Calculated properties

Experimentally, BaZrO3 (Pm-3m) has a formation enthalpy of -1769 kJ/mol (cubic, 298 K). DFT (PBE) gives cubic barium zirconium oxide [Pm-3m] an E_form of -3.28 eV per atom.
DFT (r2SCAN) predicts that silver hexafluorotantalate [Fm-3m] has an E_form of -2.95 eV per atom.